Simulation summary

1. the gas-phase dissociative ionization e⁻ + WHCl5 → WCl5 + H⁺ + 2 e⁻: CCSD(T)//ωB97X-D3(BJ) (remark: not checked against measurements) thermochemical threshold at 0 K 14.96 eV
2. gas-phase dissociative electron attachment e⁻ + As(iPr)3 → As(iPr)2⁻ + iPr: ωB97M-V//ωB97X-D3(BJ) (remark: not checked against measurements) thermochemical threshold at 0 K 1.50 eV
3. gas-phase ion-pair formation e⁻ + CoCp(C2Me2) → CoCp⁻ + MeC≡CMe⁺ + e⁻, C2Me2: 2-butyne: B2GP-PLYP-D3(BJ)//ωB97X-D3(BJ) (remark: not checked against measurements; a ground state's spin is unsure; spin-contaminated; a structure keeps a stray imaginary mode) thermochemical threshold at 0 K 10.18 eV
4. gas-phase dissociative ionization e⁻ + MnCp(CO)(PH3) → Mn(CO)(PH3)⁺ + Cp + 2 e⁻: PBE0-D3(BJ)//ωB97X-D3(BJ) (remark: not checked against measurements; a ground state's spin is unsure) thermochemical threshold at 0 K 9.10 eV
5. gas-phase dissociative electron attachment e⁻ + Cu(dmae)2 → Cu(dmae)⁻ + dmae, dmae: 2-dimethylaminoethoxo: ωB97M-V//ωB97X-D3(BJ) (remark: not checked against measurements) thermochemical threshold at 0 K 3.29 eV
6. gas-phase ion-pair formation e⁻ + BMe2(hfac) → BMe(hfac)⁺ + CH3⁻ + e⁻, hfac: hexafluoroacetylacetonato: r2SCAN-D4//ωB97X-D3(BJ) (remark: not checked against measurements) thermochemical threshold at 0 K 9.23 eV
7. gas-phase dissociative electron attachment e⁻ + LaH(tBu)2 → La(tBu)2⁻ (rearranged) + H: PBE0-D3(BJ)//ωB97X-D3(BJ) (remark: not checked against measurements) thermochemical threshold at 0 K 2.24 eV
8. gas-phase dissociative ionization e⁻ + BMe2(CH2SiMe3) → BMe2⁺ + CH2SiMe3 + 2 e⁻: B2GP-PLYP-D3(BJ)//ωB97X-D3(BJ) (remark: not checked against measurements) thermochemical threshold at 0 K 10.42 eV
9. gas-phase dissociative ionization e⁻ + SbMe2Ph → SbMe2⁺ + Ph + 2 e⁻: PBE0-D3(BJ)//ωB97X-D3(BJ) (remark: not checked against measurements) thermochemical threshold at 0 K 10.40 eV
10. gas-phase dissociative ionization e⁻ + CoCp(N2) → CoCp + N2⁺ + 2 e⁻: CCSD(T)//ωB97X-D3(BJ) (remark: not checked against measurements; some of this molecule's thresholds have a large triples correction) thermochemical threshold at 0 K 16.63 eV
11. gas-phase dissociative ionization e⁻ + Fe(chd)(CO)3 → Fe(chd)(CO)2 + CO⁺ + 2 e⁻, chd: 1,3-cyclohexadiene: ωB97M-V//ωB97X-D3(BJ) (remark: not checked against measurements; the double hybrid and the other functionals disagree; a ground state's spin is unsure) thermochemical threshold at 0 K 15.96 eV
12. the gas-phase dissociative ionization e⁻ + NbCl4(OSiMe3) → NbCl3(OSiMe3) + Cl⁺ + 2 e⁻: B2GP-PLYP-D3(BJ)//ωB97X-D3(BJ) (remark: not checked against measurements) thermochemical threshold at 0 K 16.20 eV
13. gas-phase dissociative ionization e⁻ + NbF5(OMe2) → NbF5⁺ + Me2O + 2 e⁻: B2GP-PLYP-D3(BJ)//ωB97X-D3(BJ) (remark: not checked against measurements) thermochemical threshold at 0 K 14.29 eV
14. the gas-phase dissociative ionization e⁻ + FeCp(SiH3)(CO)2 → Fe(SiH3)(CO)2⁺ (rearranged) + Cp + 2 e⁻: B2GP-PLYP-D3(BJ)//ωB97X-D3(BJ) (remark: not checked against measurements; the double hybrid and the other functionals disagree) thermochemical threshold at 0 K 12.92 eV
15. gas-phase ion-pair formation e⁻ + Co(CO)2(NO)(SMe2) → Co(CO)2(SMe2)⁺ + NO⁻ + e⁻: r2SCAN-D4//ωB97X-D3(BJ) (remark: not checked against measurements) thermochemical threshold at 0 K 8.85 eV
16. gas-phase ion-pair formation e⁻ + VCl3(OSiMe3) → VCl2(OSiMe3)⁺ + Cl⁻ + e⁻: r2SCAN-D4//ωB97X-D3(BJ) (remark: not checked against measurements) thermochemical threshold at 0 K 7.75 eV
17. the gas-phase dissociative electron attachment e⁻ + Si(OMe)3(Me-amd) → Si(OMe)3⁻ + Me-amd, Me-amd: N,N'-dimethylacetamidinato: r2SCAN-D4//ωB97X-D3(BJ) (remark: not checked against measurements) thermochemical threshold at 0 K 2.81 eV
18. gas-phase dissociative electron attachment e⁻ + MnCp(CO)2(NH3) → Mn(CO)2(NH3) + Cp⁻: ωB97M-V//ωB97X-D3(BJ) (remark: not checked against measurements; the double hybrid and the other functionals disagree; spin-contaminated) thermochemical threshold at 0 K 2.10 eV
19. gas-phase dissociative electron attachment e⁻ + SbCl2(NHtBu) → SbCl2⁻ + NHtBu: CCSD(T)//ωB97X-D3(BJ) (remark: not checked against measurements; a ground state's spin is unsure) thermochemical threshold at 0 K 0.87 eV
20. gas-phase ion-pair formation e⁻ + Ge(NMe2)2 → Ge(NMe2)⁻ + NMe2⁺ (rearranged) + e⁻: ωB97M-V//ωB97X-D3(BJ) (remark: not checked against measurements; a ground state's spin is unsure) thermochemical threshold at 0 K 8.36 eV
21. gas-phase dissociative electron attachment e⁻ + Se(NH2)(OtBu) → Se(NH2)⁻ + OtBu: CCSD(T)//ωB97X-D3(BJ) (remark: not checked against measurements) thermochemical threshold at 0 K 0.99 eV
22. the gas-phase dissociative ionization e⁻ + Nb(NtBu)Br → NbBr⁺ + NtBu + 2 e⁻: CCSD(T)//ωB97X-D3(BJ) (remark: not checked against measurements; some of this molecule's thresholds have a large triples correction) thermochemical threshold at 0 K 12.85 eV
23. gas-phase dissociative electron attachment e⁻ + MgCp(NEt2) → MgCp + NEt2⁻: PBE0-D3(BJ)//ωB97X-D3(BJ) (remark: not checked against measurements) thermochemical threshold at 0 K 2.25 eV
24. gas-phase dissociative ionization e⁻ + SnH2(NMe2)2 → SnH2(NMe2) + NMe2⁺ (rearranged) + 2 e⁻: PBE0-D3(BJ)//ωB97X-D3(BJ) (remark: not checked against measurements) thermochemical threshold at 0 K 8.17 eV
25. gas-phase dissociative ionization e⁻ + MnCp(CO)2(N2) → Mn(CO)2(N2)⁺ + Cp + 2 e⁻: r2SCAN-D4//ωB97X-D3(BJ) thermochemical threshold at 0 K 11.47 eV
26. gas-phase dissociative ionization e⁻ + Ti(OMe)4(AsH3) → Ti(OMe)4 + AsH3⁺ + 2 e⁻: B2GP-PLYP-D3(BJ)//ωB97X-D3(BJ) (remark: not checked against measurements) thermochemical threshold at 0 K 9.81 eV
27. gas-phase dissociative ionization e⁻ + Cr(CO)5(SMe2) → Cr(CO)5 + Me2S⁺ + 2 e⁻: r2SCAN-D4//ωB97X-D3(BJ) (remark: not checked against measurements) thermochemical threshold at 0 K 9.87 eV
28. gas-phase dissociative electron attachment e⁻ + Pd(NH2)(acac) → Pd(acac)⁻ + NH2, acac: acetylacetonato: ωB97M-V//ωB97X-D3(BJ) (remark: not checked against measurements) thermochemical threshold at 0 K 1.24 eV
29. gas-phase dissociative ionization e⁻ + Mn(OH)(Me-amd) → Mn(Me-amd)⁺ + OH + 2 e⁻, Me-amd: N,N'-dimethylacetamidinato: B2GP-PLYP-D3(BJ)//ωB97X-D3(BJ) (remark: not checked against measurements) thermochemical threshold at 0 K 10.35 eV
30. the gas-phase dissociative electron attachment e⁻ + B(CH2SiMe3)Cl2 → BCl2⁻ + CH2SiMe3: CCSD(T)//ωB97X-D3(BJ) (remark: not checked against measurements) thermochemical threshold at 0 K 3.20 eV
31. the gas-phase dissociative electron attachment e⁻ + ScPhCl2 → ScPhCl + Cl⁻: PBE0-D3(BJ)//ωB97X-D3(BJ) (remark: not checked against measurements) thermochemical threshold at 0 K 1.70 eV
32. reaction Cr(C₆H₆)(g) + e⁻ → Cr(g) + C₆H₆⁺(g) + 2e⁻: CCSD(T)//ωB97X-D3(BJ) (remark: not checked against measurements) thermochemical threshold at 0 K 9.54 eV